- NaCP (space group Cc, #9): r²SCAN relative permittivity ε_r (electronic contribution, averaged over directions) 3.402, n_∞ (orientational average) 1.844
- NbMo2Si6 (space group C222, #21), -1% biaxial strain in the (001) plane: r²SCAN unit cell dimension a 4.636 angstrom, b 7.973 angstrom, lattice parameter c 6.566 angstrom, crystal density 6.203 g/cm^3, mean nearest-neighbor separation 2.546 angstrom, shortest Nb–neighbor distance in the first coordination shell 2.586 angstrom
- Sr2ScSbO6 (space group C2/m, #12): PBEsol min. optical phonon freq. at Γ (imag. as negative) 63.45 cm^-1, relative permittivity ε_r (electronic contribution, averaged over directions) 4.256, n_∞ (orientational average) 2.063
- ordered Rb0.5Na0.5Mg0.25Zn0.75As (space group Fmm2, #42), at 1.5 GPa: HSE06 theoretical min. direct gap 1.079 eV
- ordered TlGaS1.5Te0.5 (space group P3m1, #156), at 1 GPa: rVV10 min. optical phonon freq. at Γ (imag. as negative) 18.57 cm^-1
- Ti3IrRhIn3 (space group P-6, #174): BEEF-vdW enthalpy of formation -0.45 eV per atom
- Ag4Au2TaNbS8 (space group P-4m2): r²SCAN min. optical phonon freq. at Γ (imag. as negative) 18.01 cm^-1
- Rb2TiCl6 (space group R-3), on the lattice of Rb2ZrCl6: HSE06 theoretical VBM–CBM gap 3.65 eV
- W2SnSe3S2Te (space group Cm, #8): r2SCAN+rVV10 average distance from S to its 2 nearest neighbors 2.457 angstrom, average distance from Se to its 2 nearest neighbors 2.563 angstrom
- Si3Ni2 (space group I4/mmm): r2SCAN+rVV10 volume per atom 11.9 A^3/atom
- Ga3Al2N4P (space group Cm): HISS electron band mass 0.26 mₑ
- Tl3VSe4 (space group I-43m, #217): HSE06 enthalpy of formation -0.62 eV per atom